Calculated properties

formula	space group	system	method	remark	result
aqueous oxidation of the Si-H bond of an edge SiH-H group on an H-capped ten-atom silicon cage modelling the Si(100) face, by H2O2 with HCl	-	3 more explicit waters, c(etchant) = 1 mol/L, etchant preassembled, oxidation in one step	ωB97M-V/SMD//B3LYP-D4	this method missed its lab check; probably too high, as this functional overestimates saddles with a long O-O bond	Gibbs energy barrier ΔG‡ from separated reactants, new Si-O and H-O bonds, cleaved Si-H and O-O bonds and H transfer, 25 °C 140.4 kJ/mol
Ge(111) terminated with one H per outermost Ge atom	-	etch step (*Ge)GeCl3 + Cl(g) → *Ge• + GeCl4(g) (Cl• breaking the last Ge-Ge back bond), 1.25 nm² surface cell	r2SCAN+rVV10	not checked against measurements; its electronic state is in doubt; without the halogen atom's spin-orbit coupling	ΔE_rxn (separated reactants → separated products) -0.99 eV; reaction energy with products still adsorbed, relative to the separated reactants -1.28 eV
AlSb	F-43m, cubic	Fe(Al), defect conc. 1E20/cm³, zero charge, 5 unpaired e⁻	r2SCAN + T-matrix and Boltzmann transport	this method missed its lab check; leaves out scattering by the defect's spin or reorientation	lattice contribution to thermal conductivity at 300 K including boundary scattering with L_b = 20 nm 5.19 W/mK; lattice contribution to thermal conductivity at 300 K including boundary scattering with L_b = 100 nm 12.1 W/mK; lattice contribution to thermal conductivity at 300 K including boundary scattering with L_b = 1000 nm 24.2 W/mK
extra O atom at an interstitial site near the amorphous ZrO2/amorphous Al2O3 interface	-	in amorphous Al2O3, 2.6 Å away from interface 2, relaxed coordination 2 × Al + 1 × O in charge state +2 and 3 × Al in charge state -2	TASK	one site in one model; one charge is only metastable; the glass itself may hold the carrier; the same calculation in HSE06 missed its lab check	(+1/0) charge transition level above the VBM of amorphous ZrO2 0.23 eV
a single Ni adatom at a close-packed step of Ta(110)	-	-	RPBE	-	total-energy difference, adatom at the base of the step minus adatom on the terrace -0.384 eV
Mo	Im-3m, cubic	interstitial-interstitial B–O complex, separated by 3.54 Å, 1 host atom adjacent to both, 6 Mo around B, 5 Mo around O, 108-site supercell	RPBE on rescaled r2SCAN geometries	not checked against measurements; the interaction reaches far, so further shells and periodic images may matter	binding energy E_b (positive values indicate an attractive interaction) 0.436 eV
amorphous Ga-Zn-O with Ga:Zn = 2:1	-	H atom (of a hydroxyl; nearest O at 0.973 and 1.97 Å; its O has Ga at 1.93 Å (which has 5 O), Ga at 2.09 Å (4 O)) at interstitial H (charge -1; as a hydroxyl; nearest metals Ga at 2.4 Å, Ga at 2.5 Å, Ga at 2.6 Å, Ga at 2.8 Å and Zn at 3.0 Å)	HSE06 on r2SCAN geometries	such values missed their lab check, which had only other elements; a learned potential made the glass; metals trap two of the electrons; includes a lasting rearrangement of the glass	²H quadrupole coupling constant C_Q 0.269 MHz; asymmetry parameter η of the electric field gradient tensor 0.03
monoclinic HfO2	-	(In(Hf) + Cu(i)) complex, charge +2, atom: In with 7 O at 2.11 to 2.34 Å and 1 Cu at 2.56 Å, part of the defect	r2SCAN ΔSCF	such values missed their lab check, which had only other elements	In 3d core-level binding energy shift relative to substitutional In on the Hf site in charge state -1 0.91 eV; initial-state In 3d binding-energy shift with respect to the In_Hf defect with charge -1 0.99 eV; core-hole screening contribution to the In 3d binding-energy shift with respect to substitutional In_Hf with charge -1 -0.08 eV
gaseous Ga(iPr)	-	name: isopropylgallium	binary-encounter-Bethe (BEB) theory on G0W0 levels//ωB97X-D3(BJ)	not checked against measurements	electron-impact TICS at 50 eV 12.4 Å²; electron-impact TICS at 70 eV 12.9 Å²; electron-impact TICS at 100 eV 12.4 Å²; electron-impact TICS at 200 eV 9.79 Å²; electron-impact TICS at 500 eV 5.90 Å²; electron-impact TICS at 1000 eV 3.66 Å²
aqueous [CeCl2(OH)(H2O)4]⁺	-	pentagonal bipyramidal, singlet	ωB97M-V/SMD//B3LYP-D4 with 12 explicit outer waters	-	summed IAO partial charge of the outer waters 0.47 e
CF2CCHCCF adsorbed on Al/Cu-terminated θ-CuAl2(101)	-	-	rev-vdW-DF2	this method missed its lab check on binding energies	harmonic Gibbs free energy of adsorption at 10 Pa and 200 °C -2.27 eV; harmonic Gibbs free energy of adsorption at 10 Pa and 300 °C -1.94 eV; harmonic Gibbs free energy of adsorption at 10 Pa and 400 °C -1.62 eV
HfH(cyclo[CCHCHCHCH])Cp(NH)Cl adsorbed on Hf/N-terminated HfN(100)	-	-	RPBE//rev-vdW-DF2	the same calculation in rev-vdW-DF2 missed its lab check; some starts fell apart, so it may be short-lived	ΔE_f (vs. Hf(s), CH4(g), HCl(g), NH3(g), H2(g)) 7.31 eV
amorphous In-Zn-O with In:Zn = 1:3	-	O atom (bonded to 2 In and 2 Zn; 3.39 Å from the defect) at interstitial H (charge +1; as a hydroxyl; nearest metals Zn at 2.4 Å, Zn at 2.5 Å, In at 2.6 Å, In at 2.7 Å and In at 2.7 Å)	HSE06 on r2SCAN geometries	such values missed their lab check; a learned potential made the glass	¹⁷O C_Q 2.79 MHz
bimolecular gas-phase abstraction step Cl + SiH(CH3)3 → SiH(CH2)(CH3)2 + HCl	-	-	transition-state theory with Eckart tunneling on PW6B95-D3(BJ)//ωB97X-D3(BJ)	-	log₁₀ of the second-order rate constant (cm³ molecule⁻¹ s⁻¹) in the infinite-pressure limit at 100 °C -9.5; log₁₀ of the second-order rate constant (cm³ molecule⁻¹ s⁻¹) in the infinite-pressure limit at 200 °C -9.6; log₁₀ of the second-order rate constant (cm³ molecule⁻¹ s⁻¹) in the infinite-pressure limit at 300 °C -9.8; log₁₀ of the second-order rate constant (cm³ molecule⁻¹ s⁻¹) in the infinite-pressure limit at 400 °C -10.0
substitutional nitrogen (N_O) near the interface in an amorphous HfO2-on-In3GaZn2O8 stack, both layers amorphous	-	site with 3 In and 1 Zn neighbors in amorphous In3GaZn2O8, 2.6 Å away from interface 1	HISS	one site in one model; includes a wider rearrangement of the stack; not converged with the cell's size; its depth differs with its charge; the same calculation in HSE06 missed its lab check	(+5/+4) charge transition level above the VBM of amorphous In3GaZn2O8 2.19 eV
gas-phase dissociative electron attachment e⁻ + YH(OiPr)2 → Y(OiPr)2 + H⁻	-	-	B2GP-PLYP-D3(BJ)//ωB97X-D3(BJ)	not checked against measurements	thermochemical onset at 0 K 2.28 eV
TiTaN2	I41/amd	Cr migration by the interstitial mechanism, an ordered alloy	r2SCAN	-	Bader charge on Cr at the saddle point 0.56 e; Cr magnetic moment at the saddle point 0 μ_B; transition-state relaxation volume 16.9 Å³; shortest Cr–N separation in the transition-state geometry 1.87 angstrom; shortest Cr–Ti separation in the transition-state geometry 1.93 angstrom; shortest Cr–Ta separation in the transition-state geometry 2.38 angstrom
diamond cubic Si	-	(Zn(Si) + F(i)) complex, μ_tot(q = +1) = 2 μB, μ_tot(q = 0) = 1 μB	DD-r2SCAN	the spin is unsure	ΔQ (+1/0) 3.00 amu^½ Å; maximum ionic displacement between the +1 and 0 charge states 0.49 angstrom
wurtzite GaN co-doped with Zn (8.33% of cation sites) and Hf (8.33% of cation sites)	-	(0001)-oriented film at +2% epitaxial strain, biaxial, one Ga40Zn4Hf4N48 special quasirandom structure, uniform switching through the hexagonal layered (h-BN-type) phase	r2SCAN+rVV10	not checked against measurements	polarization switching barrier 359.8 meV per formula unit; energy difference between the reversed and initial states at fixed dopant positions -0.7 meV per formula unit; ferroelectric polarization P_s along c, half of the total reversal 2P_s 119.0 μC/cm2
Si monovacancy in the vicinity of the Si0.75Ge0.25(001)/SiO2 interface with Si0.75Ge0.25 biaxially strained to the Si lattice parameter	-	depth 2.2 Å in Si0.75Ge0.25 from interface 1, site bonded to 1 Ge and 3 Si, E_F at VBM of Si0.75Ge0.25, relative to Si	r2SCAN	one site in one model; not checked against measurements	ΔE_f, charge state -2 3.10 eV
4H-SiC	-	(Be(Si) + O(i)) complex, 4H polytype, charge state 0, point group Cs	RPBE at r2SCAN's lattice	-	d(Be–O) at the defect (96-atom host supercell, 1 k-point) 1.513 angstrom
β-Ga2O3	C2/m, monoclinic	(Be(Ga) + Zr(Ga)) complex, charge +1, spin 1/2, on the Ga site with 4 O at a mean 1.84 Å and the Ga site with 6 O at a mean 2.00 Å, about C1 symmetry, nucleus: Ga with 4 O at 1.83 to 1.88 Å, 3.35 Å from the atom with the most spin	DD-PBE0 on HSE06 geometries	the isotropic part lacks core polarization	Fermi contact term for ⁶⁹Ga -3.02 MHz; dipolar hyperfine coupling T(⁶⁹Ga) (A∥ = A_iso + 2T) 0.42 MHz
hydroxylated anatase TiO2 (001) facet with 4.7 singly coordinated OH groups per nm²	-	surface O atom (bonded to Ti, and to Ti of the adsorbate; 0.3 Å above the adsorbate-free surface's top heavy atom) beside the adsorbed product of the step O-H* + Ti(OEt)4 → O-Ti(OEt)3* + EtOH, surface coverage 0.78 nm⁻²	HSE06 ΔSCF on r2SCAN+rVV10 geometries	its lab check passed, but had no case like this; the real surface's full reconstruction is left out; the product may have lower forms	O 1s BE (vs. E_vac of the adsorbate-free surface, one-point calibration to experiment) 535.43 eV; ΔBE(O 1s) vs. the substrate peak -0.33 eV
substitutional tungsten (W_Hf) near the interface in an amorphous HfO2-on-InGaZn4O7 stack, both layers amorphous	-	d = 0.6 Å from interface 1 into a-HfO2, local coordination 5 × O	HSE06	one site in one model	net magnetic moment (spin only) in charge state +2 0.00 μ_B; shortest bond length of the W atom, to O, charge state +2 1.757 angstrom; intrinsic atomic orbital (IAO) partial charge of W in charge state +2 1.99 e
one Sc interstitial in FSG (SiOF) with 7% F	-	total charge +3, E_F halfway between the band edges, sample mean over cells with the metal at each cell's lowest-energy site	r2SCAN+rVV10 on r2SCAN geometries	not checked against measurements; the glass is a bond-switching model	E_sol (ref. bulk Sc) 1.79 eV; solution energy relative to a free Sc atom -2.41 eV
alpha-cristobalite SiO2 (101) surface carrying 4.9 × 10¹⁴ single silanols/cm²	-	band of the scissor of CH2 bonded to C and Ru (mixed with the C-C stretch of CH2 bonded to C and Ru; antisymmetric deformation of CH3 bonded to C; 2 modes per cell) at the reacting site after the step O-H* + Ru(EtCp)(dmpd) → O-Ru(dmpd)* + EtCpH (dmpd = 2,4-dimethylpentadienyl), cell area 1.6 nm²	r2SCAN+rVV10	such values missed their lab check in r2SCAN+rVV10; the product may have lower forms	intensity-weighted average harmonic wavenumber 1512 1/cm
2H-MoS2	P63/mmc	vacancy of Mo next to interstitial H, 2H polytype, at the measured lattice, charge -3, atom: S with 1 H at 1.36 Å and 2 Mo at 2.43 Å, 1.4 Å from the defect	PBEsol ΔSCF on r2SCAN geometries	such values missed their lab check, which had only other elements; an unsure alignment	S 2p core-level binding energy shift from the defect-free crystal -0.50 eV
bulk InAs (F-43m) in which 3.12% of the indium sites are occupied by lead (impurity density 5.6×10²⁰ cm⁻³)	-	ordered doping with neutral centers, lattice parameters constrained to undoped r2SCAN+rVV10 values, excluding spin-orbit coupling	r2SCAN	not checked against measurements; the doped cell's gap is inverted; its carriers are neither clearly free nor bound	projection of the CBM state onto Pb 5.1 %; spin splitting at the bottom of the conduction band (E_minority − E_majority) 0.011 eV
Ge monolayer on Si(001)-(2×1), bare except at the reaction site	-	reaction SiHCl* → SiCl* + H* (decomposition of an adsorbed fragment; the group's H moves to a surface Ge atom that is bonded to its site) bridging neighbouring atoms of two dimers in one row (Ge and Ge), 2.36 nm² surface cell	rev-vdW-DF2//r2SCAN+rVV10	r2SCAN+rVV10 missed its lab check on barriers; the reference surface relaxed to a lower form	activation energy 0.90 eV
calcium-doped ZrO2 in the polar Pca2_1 phase, Ca on 6.25% of cation sites with compensating V_O on 3.12% of O sites	-	Zr30Ca2O62 SQS supercell, one configuration, matched to the polar phase's (001) plane at +2% biaxial strain, own lowest-energy orientation	r2SCAN+rVV10	not checked against measurements	min(a_pc, b_pc, c_pc) 5.032 angstrom; intermediate pseudocubic lattice parameter 5.193 angstrom; longest cell edge in the pseudocubic setting 5.325 angstrom
extra H atom at an interstitial site near the amorphous Al2O3/amorphous SiO2 interface	-	4.7 Å from interface 1 in a-SiO2, bonded to 1 O for q = +1 and to 1 Si for q = -1	r2SCAN	one site in one model; a metastable level in HSE06; the H stays a proton, with its electrons on the stack's own atoms; not converged with the cell's size; the same calculation in HSE06 missed its lab check	(0/-1) charge transition level above the VBM of amorphous Al2O3 2.63 eV
reaction Ni(CH2CHCH2)(Cp)* → Ni(CH2CHCH2)* + (Cp)* on Ni-terminated δ-Ni2Si(100) (axes b < a < c) precovered with 22.9 Ni per nm²	-	surface cell area 1.05 nm²	RPBE//rev-vdW-DF2	the program warned about an electronic state; it binds differently on the clean surface	transition-state destabilization relative to the clean surface, both energies referenced to the gas (positive = less stable) -0.33 eV